DFT results

Calculations on BaCa2MnSe4 (Cmcm) with r2SCAN+rVV10 yield a mean atoms-in-molecules (AIM) basin volume for Ba of 27.8 Å³, a mean atoms-in-molecules (AIM) basin volume for Ca of 13.9 Å³, a mean atoms-in-molecules (AIM) basin volume for Mn of 14.0 Å³ and a mean atoms-in-molecules (AIM) basin volume for Se of 37.4 Å³. Calculations on Pd5AlP (P4/mmm) with r²SCAN yield a mean atoms-in-molecules (AIM) basin volume for Pd of 16.5 Å³, a mean atoms-in-molecules (AIM) basin volume for Al of 7.5 Å³ and a mean atoms-in-molecules (AIM) basin volume for P of 12.4 Å³. Calculations on UCu4Ag (F-43m) with r²SCAN yield a mean atoms-in-molecules (AIM) basin volume for U of 19.7 Å³, a mean atoms-in-molecules (AIM) basin volume for Cu of 13.3 Å³ and a mean atoms-in-molecules (AIM) basin volume for Ag of 18.3 Å³. Calculations on Tb3CuGeSe7 (P63) with r²SCAN yield a mean atoms-in-molecules (AIM) basin volume for Tb of 17.1 Å³, a mean atoms-in-molecules (AIM) basin volume for Cu of 14.4 Å³, a mean atoms-in-molecules (AIM) basin volume for Ge of 14.3 Å³ and a mean atoms-in-molecules (AIM) basin volume for Se of 28.9 Å³. With r2SCAN+U, we obtain for ZnCoF4 (P21/c) a mean atoms-in-molecules (AIM) basin volume for Zn of 8.6 Å³, a mean atoms-in-molecules (AIM) basin volume for Co of 9.3 Å³ and a mean atoms-in-molecules (AIM) basin volume for F of 13.0 Å³. Calculations on KAgBiF5 (C2/c) with r²SCAN yield a mean atoms-in-molecules (AIM) basin volume for K of 20.5 Å³, a mean atoms-in-molecules (AIM) basin volume for Ag of 24.0 Å³, a mean atoms-in-molecules (AIM) basin volume for Bi of 17.7 Å³ and a mean atoms-in-molecules (AIM) basin volume for F of 17.2 Å³. With r²SCAN, we obtain for Y2Ni4ZnGa3 (P-4m2) a mean atoms-in-molecules (AIM) basin volume for Y of 15.2 Å³, a mean atoms-in-molecules (AIM) basin volume for Ni of 16.1 Å³, a mean atoms-in-molecules (AIM) basin volume for Zn of 14.9 Å³ and a mean atoms-in-molecules (AIM) basin volume for Ga of 16.5 Å³. Calculations on C6H10NNaO9S (P-1) with r2SCAN+rVV10 yield a mean atoms-in-molecules (AIM) basin volume for Na of 8.3 Å³, a mean atoms-in-molecules (AIM) basin volume for C of 9.5 Å³, a mean atoms-in-molecules (AIM) basin volume for O of 16.7 Å³, a mean atoms-in-molecules (AIM) basin volume for N of 7.0 Å³, a mean atoms-in-molecules (AIM) basin volume for H of 3.0 Å³ and a mean atoms-in-molecules (AIM) basin volume for S of 5.0 Å³. With r2SCAN+rVV10, we obtain for LaTeS (P4/nmm) a mean atoms-in-molecules (AIM) basin volume for La of 21.6 Å³, a mean atoms-in-molecules (AIM) basin volume for Te of 29.8 Å³ and a mean atoms-in-molecules (AIM) basin volume for S of 29.6 Å³. With r²SCAN, we obtain for La4Ni3Ir (Pmm2) a mean atoms-in-molecules (AIM) basin volume for La of 23.4 Å³, a mean atoms-in-molecules (AIM) basin volume for Ni of 21.3 Å³ and a mean atoms-in-molecules (AIM) basin volume for Ir of 27.3 Å³. With r²SCAN, we obtain for Sc6Co5Ni (Cmmm) a mean atoms-in-molecules (AIM) basin volume for Sc of 10.8 Å³, a mean atoms-in-molecules (AIM) basin volume for Co of 20.3 Å³ and a mean atoms-in-molecules (AIM) basin volume for Ni of 20.8 Å³. Calculations on Rb2RuBr4F2 (C2/m) with r2SCAN+rVV10 yield a mean atoms-in-molecules (AIM) basin volume for Rb of 27.2 Å³, a mean atoms-in-molecules (AIM) basin volume for Ru of 12.8 Å³, a mean atoms-in-molecules (AIM) basin volume for Br of 36.2 Å³ and a mean atoms-in-molecules (AIM) basin volume for F of 17.4 Å³.